Within Boltzmann equation in r2SCAN+U, with In's mass set to 204.4, YNi4In3O14 in R-3m, #166 (temperature: 300, mass of: In, mass: 204.4) is found to have a fraction of κL due to wave-like tunneling at 300 K from the r2SCAN+U Boltzmann transport equation with one element's atomic mass altered of 14.41 %, a τ_4ph⁻¹/τ_tot⁻¹ of heat-carrying modes (300 K, BTE, r²SCAN+U, modified mass for one element) of 18.4 %, a κ-weighted median phonon MFP at 300 K with mass substitution on one element (Boltzmann transport, r2SCAN with Hubbard U) of 10.4 nm, a κ_lat(300 K) along the a axis from the BTE with r2SCAN+U force constants and mass substitution on one element of 3.79 W/m·K, a b-axis lattice thermal conductivity κl at T = 300 K from Boltzmann transport theory in r2SCAN+U, with one element assigned a different mass of 3.79 W/m·K and a c-axis lattice thermal conductivity at 300 K from the Boltzmann transport equation in r2SCAN+U with the atomic mass of one element modified of 4.57 W/m·K.